First-principles data

| Crystal | Symmetry | Theory | Result |
|---|---|---|---|
| SiS2 | I212121 | r2SCAN meta-GGA | hole effective mass along [100] 0.97 mₑ; hole effective mass along c 2.9 mₑ; hole mass along the b-axis 12 mₑ |
| KRhIO$_6$ | P312, no. 149 | r2SCAN meta-GGA | hole effective mass m$_h$* in the (001) plane 3.3 mₑ; hole effective mass along c 14 mₑ |